First-principles data

* hexagonal Lu₂RuIr₃ intermetallic (P6₃/mmc, hexagonal): r²SCAN spin polarisation of the current, negative for the minority spin 0.00 %, lowest plasma frequency of any direction 3.10 eV, highest plasma frequency of any direction 4.44 eV, resistivity times mean free path 13.3 10⁻¹⁶ Ω m², resistivity times mean free path, along the best axis 9.6 10⁻¹⁶ Ω m², resistivity times mean free path, along the worst axis 16.4 10⁻¹⁶ Ω m²
* trigonal nickel vanadium oxide Ni₂V₄O₉ (P3̄c1, trigonal), (0001)-oriented surface: r²SCAN+rVV10 work function 3.90 eV
* orthorhombic YFeO3 (Pnma): r²SCAN+U energy of formation -2.87 eV per atom
* cubic Mn₃Co₄Al intermetallic (Im3̄m, cubic): r²SCAN net moment 1.51 μB per atom
* MgCdZn2Te4 (I-4), (001) surface: r²SCAN+rVV10 surface energy 0.51 J/m²
* YTe2S (Cmcm): r²SCAN+rVV10 volume 26.7 Å³ per atom
* trigonal ordered HgSe₀.₈S₀.₂ (P3m1, trigonal): r²SCAN+rVV10 shear modulus 12 GPa, Young's modulus 34 GPa
* tetragonal zinc beryllium telluride ZnBe₃Te₄ (I4̄2m, tetragonal), neutral V_Te defect: r²SCAN+rVV10 change of the net moment by a vacancy 0.00 μB
* 3R-WS2 (R3m): r²SCAN+D4 energy of formation -0.92 eV per atom [lab value: WS2 (hexagonal, P63/mmc): formation enthalpy -259.4 kJ/mol (298 K)]
* SmPt2Zn3 (P6/mmm), (10-10) surface: r²SCAN adsorption energy of whole CH4 in r2SCAN -0.18 eV
* rhombohedral magnesium gallium oxide Mg₂Ga₂O₅ (R3m, rhombohedral): HSE06 complexity factor of the electrons in HSE06 1, electron mass in HSE06, in the lightest direction 0.28 mₑ, electron mass in HSE06, in the heaviest direction 0.35 mₑ, least vertical distance from the electrons' band to the next, near its edge, in HSE06 1.58 eV, assured complexity factor of the electrons in HSE06 1, assured density-of-states mass of the electrons in HSE06 0.30 mₑ
* rhombohedral BiFeO₃ (R3c, rhombohedral), (112̄0)-oriented surface: r²SCAN surface energy 1.08 J/m²